formula & system & method & remark & isotropic ⁶⁹Ga hyperfine coupling a [MHz] & axial ⁶⁹Ga hyperfine coupling b (A∥ = a + 2b) [MHz] \\
\hline
wurtzite GaN & B-on-Ga substitution neighboring Be in an interstitial position ($\mathrm{B_{Ga}}$–$\mathrm{Be_{i}}$), charge +1, spin 1/2, about Cs symmetry, nucleus: Ga with 4 N at 1.93 to 1.95 Å, 4.81 Å from the atom with the most spin, mean of 2 alike & HSE06 hybrid DFT & this charge is never the stable one; the isotropic part lacks core polarization & 46.7 & 2.18 \\
β-Ga$_{2}$O$_{3}$ & Li-on-Ga substitution neighboring an O vacancy (LiGa–VO), charge +2, spin 1, on the Ga site with 4 O at a mean 1.84 Å and the O site with 3 Ga at a mean 1.91 Å, about Cs symmetry, nucleus: Ga with 6 O at 1.92 to 2.06 Å, 2.02 Å from the atom with the most spin, mean of 2 alike & r2SCAN on HSE06 geometries & the isotropic part lacks core polarization; in a test radical the isotropic part was over 25% off the all-electron value & -27.9 & -0.30 \\